DFT results

Al<sub>2</sub>CTa<sub>3</sub> [P4<sub>1</sub>32, No. 213], Ti<sub>Ta</sub> defect, substituted fraction x = 1/12 by GGA-PBEsol => substitution energy -0.39 eV
MgP<sub>3</sub>Rh<sub>4</sub>Y<sub>2</sub> [C222, No. 21], Zr<sub>Y</sub> defect, substituted fraction x = 1/6 by rev-vdW-DF2 (remark: doubtful: it includes the strain energy of another functional's geometry) => substitution energy 0.80 eV
SnTi<sub>3</sub> [Pm-3m, No. 221], Bi<sub>Sn</sub> defect, substituted fraction x = 1/8 by MACE-MPA-0 (machine-learned potential) => substitution energy 0.78 eV
O<sub>2</sub>Sc<sub>4</sub>Sn<sub>3</sub>Y<sub>2</sub> [I4/mmm, No. 139], As<sub>Sn</sub> defect (8-fold site), substituted fraction x = 1/9 by GGA-PBEsol (remark: doubtful: it relaxed to a cell whose proportions differ from the given one's by over 8%) => substitution energy -1.21 eV
C<sub>3</sub>Nb<sub>3</sub>Ta<sub>2</sub>V [P3m1, No. 156], Cr<sub>V</sub> defect, substituted fraction x = 1/4 by SevenNet-l3i5 (machine-learned potential) => substitution energy 0.56 eV
P<sub>3</sub>Ti<sub>4</sub> [I-43d, No. 220], S<sub>P</sub> defect, substituted fraction x = 1/12 by r²SCAN => substitution energy -0.03 eV
La2PdZnAs2O2 [P-4m2], Se substituting for As, 1 in 8 by vdW-DF3-opt2 (remark: doubtful: it includes the strain energy of another functional's geometry) => substitution energy -0.86 eV
N<sub>3</sub>Zr<sub>4</sub> [P-1, No. 2], O<sub>N</sub> defect (site 1 of 2), substituted fraction x = 1/12 by HSE => substitution energy -1.33 eV
CoIn<sub>8</sub>Y<sub>2</sub> [Cmmm, No. 65], Hf<sub>Y</sub> defect, substituted fraction x = 1/6 by AM05 (remark: doubtful: it includes the strain energy of another functional's geometry) => substitution energy 1.52 eV
hcp nickel [P6<sub>3</sub>/mmc, No. 194], Au<sub>Ni</sub> defect, substituted fraction x = 1/36 by r2SCAN-L (remark: doubtful: it includes the strain energy of another functional's geometry) => substitution energy 0.80 eV
NiAs-type MgTe [P63/mmc], Bi substituting for Mg, 1 in 24 by r²SCAN (remark: doubtful) => substitution energy 3.11 eV
CuGa<sub>2</sub>Ir<sub>4</sub>Ni [P4/mmm, No. 123], Pt<sub>Ni</sub> defect, substituted fraction x = 1/4 by r²SCAN (remark: doubtful) => substitution energy 1.02 eV
Ta3WIr4 [Pmmm], Pt substituting for Ir (next to 4 Ir, 6 Ta and 2 W), 1 in 16 by GGA-PBEsol => substitution energy -0.23 eV
stannite-type Cu<sub>2</sub>SiTe<sub>4</sub>Zn, As<sub>Si</sub> defect, substituted fraction x = 1/4 by PET-OMat-S (machine-learned potential) => substitution energy 0.63 eV
As<sub>3</sub>CV<sub>5</sub> [P6<sub>3</sub>/mcm, No. 193], Mo<sub>V</sub> defect (8-fold site), substituted fraction x = 1/20 by PET-OMat-S (machine-learned potential) => substitution energy 0.87 eV
MgS<sub>4</sub>ScTi [Imma, No. 74], Co<sub>Ti</sub> defect, substituted fraction x = 1/4 by PET-OMat-S (machine-learned potential) => substitution energy 2.93 eV
Mg3Zn8Al [R3m], Ge substituting for Al, 1 in 4 by GGA-PBEsol => substitution energy 0.13 eV
Al<sub>7</sub>As<sub>5</sub>GaP<sub>3</sub> [Pm, No. 6], Ge<sub>Al</sub> defect (site 6 of 7), substituted fraction x = 1/14 by GGA-PBEsol => substitution energy 1.70 eV
Cu3AsS4 [I-42m], Se substituting for Cu (site 1 of 2), 1 in 12 by r²SCAN => substitution energy 2.41 eV
Al<sub>2</sub>CoFe [Pmma, No. 51], Ga<sub>Al</sub> defect (next to 2 Co and 6 Fe), substituted fraction x = 1/16 by r²SCAN (remark: doubtful: the cells may be in different spin or electronic states, so their differences needn't come from the stated change) => substitution energy 0.09 eV
C<sub>6</sub>Cs<sub>2</sub>FeMnN<sub>6</sub> [I4/mmm, No. 139], P<sub>C</sub> defect, substituted fraction x = 1/12 by GGA-PBEsol => substitution energy 0.67 eV
Cu2Sb-type manganese aluminum germanide [P4/nmm, No. 129], Li<sub>Al</sub> defect, substituted fraction x = 1/8 by r2SCAN+rVV10 => substitution energy 0.05 eV
BaMg2AuAg [I4mm], Sr substituting for Ba, 1 in 5 by PET-MAD-S 1.6 (machine-learned potential) => substitution energy 0.01 eV
TaRh6Pt5 [Cmmm], Ag substituting for Pt (site 2 of 3), 1 in 15 by vdW-DF-C09 (remark: doubtful: it includes the strain energy of another functional's geometry) => substitution energy 1.32 eV